cubic SrSnO3 (Pm-3m) | r2SCAN | density 6.31 g/cm³ | decomposition energy (negative if stable) 35 meV/atom | atomization energy per atom 5.16 eV/atom; vs lab value: SrSnO3 (orthorhombic, Pnma): density = 6.56 g/cm³ (powder, X-ray density)
AlCNSi (No. 26) | r2SCAN | density 3.23 g/cm³ | decomposition energy (negative if stable) 197 meV/atom | atomization energy per atom 5.93 eV/atom
Ni6GaSn (P4/mmm) | r2SCAN | density 9.49 g/cm³ | decomposition energy (negative if stable) 9 meV/atom | atomization energy per atom 4.45 eV/atom | DOS at the Fermi level 0.42 per eV per atom
BCo4La (No. 191) | r2SCAN | density 8.20 g/cm³ | decomposition energy (negative if stable) 96 meV/atom | atomization energy per atom 4.94 eV/atom | DOS at the Fermi level 0.56 per eV per atom
Hf2Mn3Ir (R-3m) | r2SCAN | density 12.40 g/cm³ | decomposition energy (negative if stable) -43 meV/atom | atomization energy per atom 5.41 eV/atom | DOS at the Fermi level 0.72 per eV per atom
SrCo2Ge2 (I4/mmm) | r2SCAN | density 6.50 g/cm³ | decomposition energy (negative if stable) -19 meV/atom | atomization energy per atom 4.16 eV/atom | DOS at the Fermi level 0.29 per eV per atom
rock salt MnN (No. 225) | r2SCAN | density 6.23 g/cm³ | decomposition energy (negative if stable) -97 meV/atom | atomization energy per atom 4.60 eV/atom | DOS at the Fermi level 0.30 per eV per atom
C3Sc2V2 (No. 123) | r2SCAN | density 4.48 g/cm³ | decomposition energy (negative if stable) 310 meV/atom | atomization energy per atom 6.10 eV/atom | DOS at the Fermi level 0.29 per eV per atom
IrSb (No. 194) | r2SCAN | density 13.34 g/cm³ | decomposition energy (negative if stable) 95 meV/atom | atomization energy per atom 5.07 eV/atom | DOS at the Fermi level 0.45 per eV per atom
antiperovskite AlLa3N (No. 221) | r2SCAN | density 5.73 g/cm³ | decomposition energy (negative if stable) -65 meV/atom | atomization energy per atom 4.92 eV/atom | DOS at the Fermi level 0.46 per eV per atom
TbTe (No. 225) | r²SCAN+rVV10 | density 8.19 g/cm³ | DOS at the Fermi level 0.535 per eV per atom
Ga4ScTi2 (No. 139), spin-paired calculation | r2SCAN | density 5.95 g/cm³ | atomization energy per atom 4.11 eV/atom | DOS at the Fermi level 0.642 per eV per atom
C4H6O3N2 (No. 19) | r²SCAN+D4 | density 1.60 g/cm³ | decomposition energy (negative if stable) 399 meV/atom
F4FeNa (No. 14) | r²SCAN+U | density 3.35 g/cm³ | decomposition energy (negative if stable) -8 meV/atom; vs lab value: density = 3.28 g/cm³ (NaNbO2F2 type, single crystal, measured density)
HfN2W (No. 123), spin-paired calculation | r2SCAN | density 14.95 g/cm³ | atomization energy per atom 6.81 eV/atom | DOS at the Fermi level 0.561 per eV per atom
C3OTi4 (No. 166) | r2SCAN | density 5.00 g/cm³ | decomposition energy (negative if stable) 31 meV/atom | atomization energy per atom 7.02 eV/atom | DOS at the Fermi level 0.35 per eV per atom
MgMoSc (No. 129) | r2SCAN | density 4.50 g/cm³ | decomposition energy (negative if stable) -3 meV/atom | atomization energy per atom 3.82 eV/atom | DOS at the Fermi level 0.65 per eV per atom
GdMgSn (No. 139) | r2SCAN | density 6.38 g/cm³ | decomposition energy (negative if stable) -57 meV/atom | atomization energy per atom 3.65 eV/atom | DOS at the Fermi level 0.33 per eV per atom
KSnSb (P63mc) | r2SCAN | density 4.21 g/cm³ | decomposition energy (negative if stable) -40 meV/atom | atomization energy per atom 2.66 eV/atom
Al2O9Sc4 (No. 14) | r2SCAN | density 3.63 g/cm³ | decomposition energy (negative if stable) 86 meV/atom | atomization energy per atom 6.85 eV/atom
AlC3Th3 (No. 123) | r2SCAN | density 9.46 g/cm³ | decomposition energy (negative if stable) 6 meV/atom | atomization energy per atom 6.77 eV/atom | DOS at the Fermi level 0.30 per eV per atom
BiNi4O8 (No. 166) | r2SCAN | density 5.99 g/cm³ | atomization energy per atom 4.37 eV/atom
BeCuGaSe3 (No. 9) | r²SCAN+rVV10 | density 5.27 g/cm³ | decomposition energy (negative if stable) 25 meV/atom | atomization energy per atom 3.86 eV/atom
CoGaGe (Pnma) | r2SCAN | density 7.75 g/cm³ | decomposition energy (negative if stable) 64 meV/atom | atomization energy per atom 3.89 eV/atom | DOS at the Fermi level 0.61 per eV per atom